Calculated properties

Fe3Co2 (R-3m) was studied in r2SCAN, where its shear modulus equals 108 GPa and its Young's modulus equals 272 GPa.
Within r2SCAN, monoclinic LiYO2 is found to have a bulk modulus of 112 GPa.
Within HSE06, chalcopyrite BeGeAs2 is found to have a theoretical band gap of 1.28 eV.
The (11-3) surface of NdMg2RuO6 (Pc) was studied in r2SCAN, where its surface energy equals 1.47 J/m².